DFT results

compound, symmetry, theory, enthalpy of formation [eV atom⁻¹]
Cu2Y, "Imma, No. 74", "BEEF-vdW, with its ensemble's spread", -0.29
211 MAX phase AlTi2C, -, r2SCAN meta-GGA, -0.79
Cs2In2Te6O16, "P-1, No. 2", DFT (PBE), -1.27
YCd4O10B3, "Cm, No. 8", PBE+D3, -2.05